According to transition-state theory on HSE06-D3(BJ)//r2SCAN+rVV10, the reaction O-[C4H12NSi]* + Hf(NMe2)4 → O-Hf(NMe2)3* + [C4H12NSi]NMe2 (Hf(NMe2)4 = tetrakis(dimethylamido)hafnium) at a full inhibitor layer of bis(dimethylamino)dimethylsilane (bound by SiMe2(NMe2)2 + H* → SiC4H12N* + C2H7N; 2.0 per nm²) on β-Si3N4(0001) with 6.0 OH and 6.0 NH per nm² (1.50 nm² cell, gas at 10 Pa) (remark: not checked against measurements; from a constrained structure, not a true saddle; the slab has a lower form; with estimated vibrations) has a log10 of the rate constant from the adsorbed state in s⁻¹ at 250 °C of -23.0. At the transition-state theory on rev-vdW-DF2//r2SCAN+rVV10 level, the reaction [C6H4N3]* + Ru(EtCp)2 → EtCp* + [C6H4N3]Ru(EtCp) (Ru(EtCp)2 = bis(ethylcyclopentadienyl)ruthenium) at a full inhibitor layer of benzotriazole (bound by benzotriazole + OH* → C6H4N3* + H2O; 2.1 per nm²) on amorphous SiO2 with 4.1×10¹⁴ OH/cm² (1.45 nm² slab cell, gas phase at 10 Pa) (remark: not checked against measurements; a higher saddle may lie on the way; from a constrained structure, not a true saddle; one patch of a glass that a learned potential made; the slab has a lower form; with estimated vibrations) shows a log10 of the rate constant from the adsorbed state in s⁻¹ at 250 °C of -31.3. At the transition-state theory on rev-vdW-DF2//r2SCAN+rVV10 level, the reaction Hf(NMe2)4 → Hf(NMe2)3* + NMe2* (Hf(NMe2)4 = tetrakis(dimethylamido)hafnium) at a full inhibitor layer of N,N-dimethylaniline (bound by PhNMe2 → C8H10N* + ½ H2; 2.0 per nm²) on bare W(110) (1.48 nm² cell, gas at 10 Pa) (remark: not checked against measurements; from a constrained structure, not a true saddle; with estimated vibrations) shows a log10 of the rate constant from the adsorbed state in s⁻¹ at 250 °C of -19.8. According to transition-state theory on HSE06-D3(BJ)//r2SCAN+rVV10, the reaction AlMe3 → AlMe2* + Me* (AlMe3 = trimethylaluminium) at a full inhibitor layer of aniline (bound by aniline + OH* → C6H6N* + H2O; 4.5 per nm²) on amorphous Al2O3 with 7.2×10¹⁴ OH/cm² (1.11 nm² slab cell, gas phase at 10 Pa) (remark: not checked against measurements; from a constrained structure, not a true saddle; one patch of a glass that a learned potential made; the slab has a lower form; with estimated vibrations) has a log10 of the rate constant from the adsorbed state in s⁻¹ at 250 °C of -5.4.